Calculated properties

compound & space group & case & functional & result & measured \\
\hline
α-PdCl2 & - & - & r²SCAN+rVV10 & density 4.11 g cm⁻³; formation energy ΔEcp relative to the most competing phases 54 meV per atom; E_coh per atom 3.01 eV/atom & density = 4 g/cm³ (orthorhombic, 291 K); PdCl2 (phase not stated): cohesive energy = 2.83 eV per atom (heats of formation) \\
Rb2SrGeO4 & No. 11 & - & r2SCAN & density 4.32 g cm⁻³; formation energy ΔEcp relative to the most competing phases 0 meV per atom; E_coh per atom 4.51 eV/atom & - \\
RbBiO2 & No. 15 & - & r2SCAN & density 6.34 g cm⁻³; E_coh per atom 3.64 eV/atom & - \\
CsBr4Cl & P21/m & - & r²SCAN+rVV10 & density 3.90 g cm⁻³; formation energy ΔEcp relative to the most competing phases 15 meV per atom; E_coh per atom 2.14 eV/atom & - \\
Nb2BAs & P63/mmc & - & PBEsol & density 7.75 g cm⁻³; DOS at the Fermi level 0.31 per eV per atom & - \\
SrBe2N2 & I4/mcm & - & r2SCAN & density 3.75 g cm⁻³; formation energy ΔEcp relative to the most competing phases -122 meV per atom; E_coh per atom 5.02 eV/atom & - \\
Ba4Te3 & No. 220 & - & r²SCAN+rVV10 & density 5.60 g cm⁻³; formation energy ΔEcp relative to the most competing phases 83 meV per atom; E_coh per atom 4.07 eV/atom; DOS at the Fermi level 0.67 per eV per atom & - \\
SrPt2Si2 & I4/mmm & - & PBE & density 9.40 g cm⁻³; formation energy ΔEcp relative to the most competing phases 15 meV per atom; E_coh per atom 5.21 eV/atom; DOS at the Fermi level 0.51 per eV per atom & - \\
Na2ZnSb4 & No. 122 & - & PBE & density 4.52 g cm⁻³; formation energy ΔEcp relative to the most competing phases 37 meV per atom; E_coh per atom 2.20 eV/atom & - \\
Tl2Mo3Te3 & No. 63 & - & r²SCAN+rVV10 & density 8.53 g cm⁻³; E_coh per atom 4.00 eV/atom; DOS at the Fermi level 0.537 per eV per atom & - \\
Sc5Si3 & P63/mcm & - & r2SCAN & density 3.27 g cm⁻³; formation energy ΔEcp relative to the most competing phases -90 meV per atom; E_coh per atom 5.08 eV/atom; DOS at the Fermi level 0.60 per eV per atom & density = 3.3 g/cm³ (Mn5Si3 type) \\
Li6SnSi2O9 & No. 36 & - & r2SCAN & density 3.19 g cm⁻³; E_coh per atom 5.10 eV/atom & - \\
BeCN2 & No. 36 & - & r2SCAN & density 2.70 g cm⁻³; formation energy ΔEcp relative to the most competing phases -82 meV per atom; E_coh per atom 5.84 eV/atom & - \\
HgF2 & P63mc & - & r²SCAN+D4 & density 9.36 g cm⁻³; formation energy ΔEcp relative to the most competing phases 51 meV per atom & - \\
Re2RuB & No. 12 & - & r2SCAN & density 16.55 g cm⁻³; formation energy ΔEcp relative to the most competing phases 18 meV per atom; E_coh per atom 7.11 eV/atom; DOS at the Fermi level 0.43 per eV per atom & - \\
KLiCdO2 & No. 14 & - & r²SCAN+rVV10 & density 4.41 g cm⁻³; formation energy ΔEcp relative to the most competing phases 27 meV per atom; E_coh per atom 3.42 eV/atom & - \\
Na2NiP2 & No. 14 & - & r2SCAN & density 3.40 g cm⁻³; E_coh per atom 3.20 eV/atom; DOS at the Fermi level 0.061 per eV per atom & - \\
Cr5O12 & No. 148 & - & r²SCAN+U & density 3.02 g cm⁻³; formation energy ΔEcp relative to the most competing phases -7 meV per atom & - \\
Pt2Ga3 & No. 164 & - & optB86b-vdW & density 11.93 g cm⁻³; formation energy ΔEcp relative to the most competing phases 6 meV per atom; DOS at the Fermi level 0.23 per eV per atom & - \\
Rb4ZnO3 & P63/mmc & - & r2SCAN & density 3.48 g cm⁻³; formation energy ΔEcp relative to the most competing phases 162 meV per atom; E_coh per atom 2.79 eV/atom & - \\
BeScI & No. 164 & - & r²SCAN+rVV10 & density 4.37 g cm⁻³; E_coh per atom 3.87 eV/atom & - \\
SiO2 & P4nc & - & r²SCAN+rVV10 & density 2.31 g cm⁻³; E_coh per atom 6.53 eV/atom & SiO2 (amorphous, fused quartz): density = 2.2 g/cm³ (298 K); SiO2 (quartz, P3121): cohesive energy = 446 kcal/mol (298 K) \\
La3Pt8 & No. 115 & - & r2SCAN & density 14.18 g cm⁻³; formation energy ΔEcp relative to the most competing phases 12 meV per atom; E_coh per atom 6.27 eV/atom; DOS at the Fermi level 0.81 per eV per atom & - \\
vacancy-ordered double perovskite Cs2SnI6 & - & - & optB86b-vdW & density 4.88 g cm⁻³; formation energy ΔEcp relative to the most competing phases -16 meV per atom; DOS at the Fermi level 0.07 per eV per atom & - \\
delafossite CuTaN2 & R-3m & - & r2SCAN & density 9.15 g cm⁻³; formation energy ΔEcp relative to the most competing phases 149 meV per atom; E_coh per atom 6.06 eV/atom & - \\
RbLi2AcF6 & Fm-3m & no spin & r2SCAN & density 6.13 g cm⁻³; E_coh per atom 4.90 eV/atom & - \\
TlGaBi & No. 194 & - & r2SCAN & density 9.76 g cm⁻³; E_coh per atom 2.30 eV/atom; DOS at the Fermi level 0.419 per eV per atom & - \\
IrBe3 & P63/mmc & - & r2SCAN & density 9.58 g cm⁻³; formation energy ΔEcp relative to the most competing phases 76 meV per atom; E_coh per atom 5.08 eV/atom; DOS at the Fermi level 0.26 per eV per atom & - \\
Ba3CaSb2 & Immm & - & r²SCAN+rVV10 & density 4.78 g cm⁻³; E_coh per atom 3.50 eV/atom; DOS at the Fermi level 0.37 per eV per atom & - \\
tetradymite Bi2Te2S & - & - & r²SCAN+D4 & density 7.26 g cm⁻³; formation energy ΔEcp relative to the most competing phases -11 meV per atom & density = 7.5 g/cm³ (tetradymite, natural mineral) \\
Y2TcH6 & P-3m1 & - & PBEsol & density 5.40 g cm⁻³; DOS at the Fermi level 0.50 per eV per atom & - \\
ErOBr & No. 129 & - & r²SCAN+rVV10 & density 7.44 g cm⁻³; formation energy ΔEcp relative to the most competing phases -104 meV per atom & - \\